DFT results

Formula, System, Method, Remark, Result
adsorbed Si atom on C40 VSi2(10-12) with Si termination, "ideal bulk truncation, energetically most favorable termination", RPBE, not checked against measurements; uses lower magnetic states in which it wasn't relaxed; this ideal face wouldn't be stable in equilibrium, 300 °C effective formation energy referred to the bulk crystal at stoichiometry 0.04 eV
fcc Ir(100) under a thin melt-quenched SiOCH layer, "layer of 47 atoms per nm², mean of 2 samples, 118 Å² surface cell", r2SCAN + Boltzmann transport, this method missed its lab check; a learned potential made the layer, "1 - p (0 for a specular surface) 0.614; resistivity increase due to surface scattering times film thickness, per surface, for thick films 4.55 μΩ cm nm"